Q: What does HSE06 ΔSCF on r2SCAN geometries give for an O atom (of a hydroxyl; neighbours Zn at 1.95 Å (which has 4 O), In at 2.11 Å (6 O), In at 2.41 Å (6 O); H at 0.979 Å; 0.98 Å from the defect) at interstitial H (charge +1; as a hydroxyl; nearest metals Zn at 2.3 Å, Zn at 2.5 Å, In at 2.5 Å, In at 2.6 Å and In at 2.8 Å) in amorphous InGaZnO4 (remark: a learned potential made the glass; without the cell's charged background, about 0.2 eV higher per unit of positive charge)?
A: The core-level O 1s binding-energy shift (relative to its element's mean in the defect-free film) is 1.06 eV.